Computed values

With ωB97M-V//ωB97X-D3(BJ), we obtain for gaseous BMe2(dmp) (name: (3-dimethylaminopropyl)dimethylborane) a positive-ion energy change on relaxing from the neutral's geometry of -1.23 eV. Calculations on gaseous NbF4(OtBu) (name: (tert-butoxo)tetrafluoroniobium) with ωB97M-V//ωB97X-D3(BJ) yield an E⁺(R_cation) − E⁺(R_neutral) for a cation made of weakly interacting fragments of -2.07 eV and a change in anion energy upon geometry optimization from the neutral structure of -0.94 eV. With ωB97M-V//ωB97X-D3(BJ), we obtain for gaseous BCl2(NC4H8) (name: dichloro(pyrrolidino)borane) a positive-ion energy change on relaxing from the neutral's geometry of -0.37 eV.